compound	space group	system	functional	remark	result
tetragonal F2Mg	P42/mnm	rutile structure, uniaxial tensile stress along [110]	DFT (r2SCAN)	-	stiffness of the softest long-wavelength acoustic wave (at 7.5% tensile strain) 22.0 GPa
cubic AlMo3	Pm-3n	Cr3Si-type phase, under pure shear stress on (011) along [100]	DFT (r2SCAN)	-	stiffness of the softest long-wavelength acoustic wave (at 28% shear strain) 17.4 GPa
hexagonal Si	P63/mmc	hexagonal-diamond structure, in tension along [10-10], other stresses relaxed	DFT (r2SCAN)	-	stiffness of the softest long-wavelength acoustic wave (at 17.5% tensile strain) 19.8 GPa
tetragonal Al2Cu	I4/mcm	C16 phase, pure shear stress on the (110) plane in the [001] direction	DFT (r2SCAN)	past the first instability in r2SCAN	stiffness of the softest long-wavelength acoustic wave (at 24.5% shear strain) 6.6 GPa